Calculations on an interstitial P atom in Co [Fm3̄m] (ferromagnetic, lowest-energy site, P coordinated by 6 Co, referenced to PH₃ with H₂ released) with RPBE (remark: not checked against measurements) yield an energy of solution ΔE_sol (ZPE not included) of 1.48 eV and a ZPE-corrected solution energy of 1.33 eV.

With optB86b-vdW on r²SCAN geometries, we obtain for Mo-site Cr in Mo₂C [Pbcn] (chemical potentials bounded by the elemental phases or spontaneous vacancy formation, competing compounds not considered) (remark: not checked against measurements) a solution energy of Cr under Mo-rich conditions, relative to bulk Cr of 0.36 eV and a solution energy of Cr under C-rich conditions, relative to bulk Cr of 0.08 eV.

With DFT (r2SCAN), we obtain for Rh-site K in RhAl [Pm3̄m] (chemical potentials bounded by the elemental phases or spontaneous vacancy formation, competing compounds not considered) (remark: not checked against measurements; may not be converged with the cell's size) a solution energy of K under Rh-rich conditions, relative to bulk K of 7.12 eV and a solution energy of K under Al-rich conditions, relative to bulk K of 5.33 eV.

With HSE06 on r²SCAN geometries, we obtain for an added Mo atom in a-As₂Se₃ (total charge +3, E_F halfway between the band edges, sample mean over cells with the metal at each cell's lowest-energy site) (remark: not checked against measurements; a learned potential made the glass; the guest binds to a flaw of the glass in some cells) a solution energy referenced to the isolated Mo atom of -3.81 eV.

Calculations on Ti-site K in Ti₂N [P4₂/mnm] with RPBE on r²SCAN geometries (remark: not checked against measurements) yield a defect formation energy of dissolved K, chemical potentials fixed by bulk K and bulk Ti of 6.71 eV.

Calculations on an interstitial Be atom in Zr [P6₃/mmc] with DFT (r2SCAN) (remark: not checked against measurements) yield a dissolution energy of Be, referenced to bulk Be of 1.40 eV.

With DFT (r2SCAN), we obtain for interstitial P in PtAl2 [Fm-3m] (most stable site, P takes a site of Pt and pushes that atom out, P next to 8 Al, host Pt displaced off the lattice sites, P taken from P2 gas) (remark: not checked against measurements; the lowest interstitial has a host atom off its site, which may take a high barrier to reach; in the undisturbed crystal it would dissolve less, bind to vacancies much more strongly and perhaps move faster) an energy of solution ΔE_sol (ZPE not included) of -0.91 eV and a ZPE-corrected solution energy of -0.89 eV.

With RPBE on r²SCAN geometries, we obtain for an added Pt atom in a-Ta₇₅Si₂₅ (initial guess: largest voids, structure relaxed, mean across sites) (remark: not checked against measurements; a learned potential made the glass) a heat of solution relative to bulk Pt of -0.08 eV.

With DFT (r2SCAN), we obtain for an extra Mo atom in amorphous Y2Si2O7 (charge +2, Fermi level at mid-gap, mean over cells' lowest sites) (remark: not checked against measurements; a learned potential made the glass) a heat of solution relative to bulk Mo of 2.39 eV and a solution energy referenced to the isolated Mo atom of -3.23 eV.

With r²SCAN+rVV10 on r²SCAN geometries, we obtain for a single Ni interstitial in amorphous SiOₓ, x = 1.75 (total cell charge 0, mean over cells of the lowest-energy site) (remark: not checked against measurements; the glass is a bond-switching model) a heat of solution relative to bulk Ni of 2.10 eV and a solution energy referenced to the isolated Ni atom of -2.75 eV.

With DFT (r2SCAN), we obtain for the bound Cl–vacancy pair, with the vacancy on the C site, in NbC [Fm3̄m] (Cl coordination: 6 Nb + 12 C, incl. E_f of the C vacancy, μ_Cl from Cl₂(g), μ_C from elemental C) (remark: not checked against measurements; the defect's cell may have distorted, which slightly raises its energy) an energy of solution ΔE_sol (ZPE not included) of 1.89 eV and a ZPE-corrected solution energy of 1.92 eV.

Calculations on Al-site Li in ScAl [Pm3̄m] with DFT (r2SCAN) (remark: not checked against measurements) yield a defect formation energy of dissolved Li, chemical potentials fixed by bulk Li and bulk Al of 0.52 eV.

With r²SCAN+rVV10 on r²SCAN geometries, we obtain for a single Ti interstitial in silicon-rich amorphous SiN:H with 13% H content (total charge +4, E_F halfway between the band edges, sample mean over cells with the metal at each cell's lowest-energy site) (remark: not checked against measurements; the glass is a bond-switching model; charge or spin leaves the guest in some cells; an electronic state is unsure; the guest binds to a flaw of the glass in some cells) a heat of solution relative to bulk Ti of 5.91 eV and a solution energy referenced to the isolated Ti atom of 1.04 eV.

Calculations on the bound Cl–vacancy pair, with the vacancy on the N site, in TaN [P6̄m2] (Cl adjacent to 6 Ta and 8 N, including the cost of creating the vacancy, HCl as Cl source with H₂ as by-product, elemental reservoir for the removed N) with PBEsol on rescaled r²SCAN geometries (remark: not checked against measurements) yield an energy of solution ΔE_sol (ZPE not included) of 6.32 eV and a solution energy with zero-point vibrational energy (ZPVE) evaluated at the r2SCAN level of 6.36 eV.

Calculations on an added Pd atom in a-Hf₄₁Si₁₁N₄₈ (initial guess: largest voids, structure relaxed, mean across sites) with DFT (r2SCAN) (remark: not checked against measurements; a learned potential made the glass) yield a heat of solution relative to bulk Pd of -0.51 eV.

Calculations on an added W atom in a-GeSe (total charge +6, E_F halfway between the band edges, sample mean over cells with the metal at each cell's lowest-energy site) with HSE06 on r²SCAN geometries (remark: not checked against measurements; a learned potential made the glass) yield a solution energy referenced to the isolated W atom of -3.35 eV.